With r2SCAN, we obtain for Ga2Co2Ca in I4/mmm a DOS near E_F (about ±0.2 eV) of 0.404 states/eV per atom, a G_VRH of 41.17 GPa, a Young's modulus (Voigt–Reuss–Hill average) of 107.0 GPa, an elastic stiffness c11 of 152.7 GPa, an elastic stiffness c12 of 53.20 GPa and an elastic stiffness c13 of 68.76 GPa.
With r2SCAN, we obtain for Zn5NiTi2 in I4/mmm (biaxially strained by +0.5% in the (110) plane) a DOS near E_F (about ±0.2 eV) of 0.653 states/eV per atom, a total energy per atom referenced to zero strain of 0.255 meV per atom and a ⟨σ_∥⟩ (tension positive) of 0.622 GPa.
Calculations on NiMoNb2 in P4/mmm with LDA yield a DOS near E_F (about ±0.2 eV) of 0.940 states/eV per atom and a Fermi velocity averaged over the Fermi surface of 3.279 10⁵ m/s.
Calculations on Al4Cr3 in I4/mmm with r2SCAN yield a DOS near E_F (about ±0.2 eV) of 0.348 states/eV per atom, a spin polarization P close to the Fermi level of -20.26 % and a largest atomic spin magnetic moment of 2.259 Bohr magnetons.
With r2SCAN, we obtain for NbAg5Zn4 in P4/mmm a DOS near E_F (about ±0.2 eV) of 0.391 states/eV per atom.
Calculations on BaInTe2F in P4/mmm with TASK yield a DOS near E_F (about ±0.2 eV) of 0.232 states/eV per atom.
Calculations on Zr2PdSi2 in Immm (at 3 GPa) with LDA yield a DOS near E_F (about ±0.2 eV) of 0.634 states/eV per atom.
With r2SCAN, we obtain for Ga2La in P6/mmm a DOS near E_F (about ±0.2 eV) of 0.461 states/eV per atom and a Fermi velocity averaged over the Fermi surface of 5.165 10⁵ m/s.
With r2SCAN, we obtain for Hf2Ir2Co2GaAl in P-4m2 a DOS near E_F (about ±0.2 eV) of 0.248 states/eV per atom, a spin polarization P close to the Fermi level of 98.87 % and a largest atomic spin magnetic moment of 1.249 Bohr magnetons.
With AM05, we obtain for Ga2AuRh4Fe in P4/mmm a DOS near E_F (about ±0.2 eV) of 0.619 states/eV per atom, a spin polarization P close to the Fermi level of -28.55 % and a largest atomic spin magnetic moment of 3.246 Bohr magnetons.
With r2SCAN, we obtain for Nb2Ti3Cu4 in P-3m1 (on the lattice of Nb2Ti3Mo4) a DOS near E_F (about ±0.2 eV) of 1.406 states/eV per atom, a G_VRH of 12.13 GPa, a Young's modulus (Voigt–Reuss–Hill average) of 34.99 GPa, an elastic stiffness c11 of 128.1 GPa, an elastic stiffness c12 of 95.02 GPa and an elastic stiffness c13 of 77.34 GPa.
With r2SCAN+rVV10, we obtain for NbZrSe2Te2 in P-3m1 (using the ZrTiSe2Te2 cell parameters) a DOS near E_F (about ±0.2 eV) of 0.592 states/eV per atom.
With HSEsol, we obtain for AgPd2Mn in P4/mmm (pressurized to 16 GPa) a DOS near E_F (about ±0.2 eV) of 0.201 states/eV per atom, a spin polarization P close to the Fermi level of -3.59 % and a largest atomic spin magnetic moment of 4.394 Bohr magnetons.
With HLE17, we obtain for Ga2Ni4YLa in P-6m2 (biaxially strained by +1.2% in the (0001) plane) a DOS near E_F (about ±0.2 eV) of 0.719 states/eV per atom.
With HSE06, we obtain for Mo2CrC2 in R-3m (using the VMo2C2 cell parameters) a DOS near E_F (about ±0.2 eV) of 0.342 states/eV per atom, a spin polarization P close to the Fermi level of -8.75 % and a largest atomic spin magnetic moment of 2.330 Bohr magnetons.
Calculations on RuNiAl2 in P4/mmm with LDA yield a DOS near E_F (about ±0.2 eV) of 0.263 states/eV per atom and a Fermi velocity averaged over the Fermi surface of 5.763 10⁵ m/s.